crystal	system	functional	remark	log10 of the uptake rate on Cu(111) over that on SiOCH (250 °C)	log10 of the uptake rate on Cu(111) over that on SiOCH (350 °C)
bare Cu(111) vs. methylated a-SiO2 as a SiOCH model (2.8 nm⁻² Si-CH3, 1.4 nm⁻² OH)	initial uptake of (2,4-dimethylpentadienyl)(ethylcyclopentadienyl)ruthenium with no inhibitor, 10 Pa precursor partial pressure	transition-state theory on rev-vdW-DF2//r²SCAN+rVV10 (no better than guessing on published processes)	this method missed its lab check on sticking probabilities; first steps on ideal surfaces, not a film's selectivity; one patch of a glass that a learned potential made; the slab may have a lower form; this approach missed its lab check on selectivity; uptake on Cu(111) may be too high; uptake on SiOCH may be too low	3.9	3.1